First-principles data

When a boron–yttrium defect pair (B_Al–Y_Al) in AlN (charge -1, spin 1/2, about Cs symmetry, nucleus: N with 1 B at 1.52 Å, 2 Al at 1.86 Å and 1 Y at 2.17 Å, 1.52 Å from the atom with the most spin) is calculated with PBEsol on HSE06 geometries (remark: the sign means little, as η is near 1), the ¹⁴N nuclear quadrupole coupling constant is 1.34 MHz.

When a silver atom occupying a silicon lattice site (Ag_Si) in β-N4Si3 (charge -2, spin 1/2, about Cs symmetry, nucleus: N with 2 Si at 1.63 to 1.64 Å and 1 Ag at 2.09 Å, 2.09 Å from the atom with the most spin, mean of 2 alike) is calculated with r2SCAN on HSE06 geometries, the ¹⁴N nuclear quadrupole coupling constant is -0.80 MHz and the ∫(ρ↑ − ρ↓) dV over the atom's Voronoi cell is 0.050 electrons.

When a chromium atom occupying a silicon lattice site (Cr_Si) in sinoite (N2OSi2) (charge -1, spin 3/2, about C1 symmetry, nucleus: N with 2 Si at 1.67 to 1.68 Å and 1 Cr at 1.91 Å, 1.91 Å from the atom with the most spin) is calculated with r2SCAN on HSE06 geometries, the ¹⁴N nuclear quadrupole coupling constant is -1.70 MHz and the ∫(ρ↑ − ρ↓) dV over the atom's Voronoi cell is 0.035 electrons.

When Cu on B's site in BN (F-43m) (charge -1, spin 1/2, about Cs symmetry, nucleus: N with 3 B at 1.49 to 1.51 Å and 1 Cu at 1.81 Å, 1.81 Å from the atom with the most spin, mean of 2 alike) is calculated with r2SCAN on HSE06 geometries, the ¹⁴N nuclear quadrupole coupling constant is -1.73 MHz and the ∫(ρ↑ − ρ↓) dV over the atom's Voronoi cell is 0.087 electrons.

When a rhenium atom occupying a gallium lattice site (Re_Ga) in GaN (charge +2, spin 1, about C3v symmetry, nucleus: N with 1 Re at 1.92 Å and 3 Ga at 2.02 to 2.04 Å, 1.92 Å from the atom with the most spin, mean of 3 alike) is calculated with r2SCAN on HSE06 geometries, the ¹⁴N nuclear quadrupole coupling constant is 0.34 MHz and the ∫(ρ↑ − ρ↓) dV over the atom's Voronoi cell is 0.090 electrons.